First-principles data

monoclinic magnesium tungsten oxide Mg4W2O9 (space group C2/c) | r2SCAN+U | Mg a-axis RMS displacement at 298 K: 0.074 Å | rms displacement of Mg along the b axis at 298 K: 0.069 Å | √⟨u_c²⟩ of Mg at 298 K: 0.078 Å | W a-axis RMS displacement at 298 K: 0.055 Å | rms displacement of W along the b axis at 298 K: 0.059 Å | √⟨u_c²⟩ of W at 298 K: 0.057 Å
BiInSe3 (space group R3m) | r2SCAN+rVV10 | √⟨u_c²⟩ of Bi at 298 K: 0.134 Å | rms displacement of Bi perpendicular to c at 298 K: 0.104 Å | √⟨u_c²⟩ of In at 298 K: 0.146 Å | rms displacement of In perpendicular to c at 298 K: 0.117 Å | √⟨u_c²⟩ of Se at 298 K: 0.121 Å | rms displacement of Se perpendicular to c at 298 K: 0.112 Å
La2(SeO3)3 (space group Pnma) | r²SCAN | O a-axis RMS displacement at 298 K: 0.104 Å | rms displacement of O along the b axis at 298 K: 0.130 Å | √⟨u_c²⟩ of O at 298 K: 0.114 Å
pseudo-hollandite RbCr5Se8 | r²SCAN | Rb a-axis RMS displacement at 298 K: 0.255 Å | rms displacement of Rb along the b axis at 298 K: 0.138 Å | √⟨u_c²⟩ of Rb at 298 K: 0.188 Å | Cr a-axis RMS displacement at 298 K: 0.084 Å | rms displacement of Cr along the b axis at 298 K: 0.079 Å | √⟨u_c²⟩ of Cr at 298 K: 0.085 Å